Calculated properties

Crystal; Symmetry; System; Functional; Remark; Surface energy per unit area [J/m²]; experiment
NiAgBaP2 (100) surface; I-4m2; 8.2 Å thick; PBEsol; -; 0.7; -
WRh3; P63/mmc; (0001) surface, 8.7 Å film; LDA; doubtful: it includes the strain energy of another functional's geometry; 3.0; -
β-elemental tin (110) surface; -; 12.4 Å thick; RPBE; -; 0.4; Sn (I41/amd): mean surface energy = 0.68 J/m² (solid at melting point)
L12 Ag3Mg (111) surface; -; 9.4 Å thick; revPBE; doubtful: it includes the strain energy of another functional's geometry; 0.7; -
CuZnS2; P3m1; (11-20) surface, 7.3 Å film; PBE; -; 0.5; -
ordered AlP0.5Sb0.5 (11-20) surface; P3m1; 10.2 Å thick; PBEsol; -; 0.5; -
SrNaAs (10-10) surface; P-62m; 6.7 Å thick; PW91; doubtful: it includes the strain energy of another functional's geometry; 0.7; -
V2CO; R-3m; (11-20) surface, 8.7 Å film; SevenNet-l3i5 (machine-learned potential); -; 2.2; -
Na3VO4; I-42m; (100) surface, 10.0 Å film; PET-OMat-S+D3(BJ) (machine-learned potential); -; 1.0; -
Al2CuNi (110) surface; P4/mmm; 8.3 Å thick; revPBE; doubtful: it includes the strain energy of another functional's geometry; 1.1; -
Ta2NbP3; Amm2; (010) surface, 6.6 Å film; r2SCAN; doubtful: it includes the strain energy of another functional's geometry; 2.5; -
β-lithium aluminide (110) surface; Fd-3m; 4.5 Å thick; PBEsol; -; 0.8; -